Simulation summary

HSE run on ordered GaAs0.25P0.25Sb0.5 in I-4, No. 82, +1.5% uniaxial deformation along [100] finished: calculated band gap = 1.15 eV
r²SCAN run on MgZn2Ga2O6 in R3m finished: density = 5.338 g/cm³, mean distance to the nearest neighbour = 1.948 Å, lattice constant a = 3.191 Å, lattice constant c = 41.32 Å, mean distance from the Ga site to its first shell of neighbours = 1.997 Å
vdW-DF-C09 run on Cu3Mn in R-3m, No. 166 (remark: not the ground state) finished: magnetic moment = 0.93 μB per atom
PET-MAD-S 1.6 (machine-learned potential) run on Cu7P in Fm-3m, No. 225 finished: bulk modulus = 143 GPa
PET-MAD-S 1.6 (machine-learned potential) run on ordered ZnGa0.5Al1.5O4 in R-3m, No. 166 finished: shear modulus (Hill average) = 100.1 GPa, Young's modulus (Hill average) = 256.0 GPa, elastic constant C11 = 343.3 GPa, elastic constant C12 = 118.9 GPa, elastic constant C13 = 105.5 GPa, elastic constant C33 = 389.7 GPa
HSE run on CdHe2SnF6 in Fm-3m, No. 225 finished: calculated band gap = 6.19 eV
DFT-LDA run on SnTaS3Se in P3m1, No. 156 finished: density of states within about 0.2 eV of the Fermi level = 0.344 states/eV per atom
HSE run on WPtAg in P4/nmm, No. 129, under biaxial strain of +2.4% in the (001) plane finished: calculated band gap = 0.00 eV